| Compound | Space group | Theory | Result |
|---|---|---|---|
| Bi3O4Br | P4/mmm | r²SCAN+D4 | formation energy -1.37 eV per atom |
| Y₂LaNC₂ | No. 164 | AM05 | volume 16.6 Å³ per atom |